Calculated properties

formula; space group; method; energy of mixing from Bi2Sb2Se3Te3 and Bi2As2Se3Te3 in the Cm structure [meV/atom]
Bi₄Sb₃AsSe₆Te₆; Pm; PBE+D3(BJ); 2.264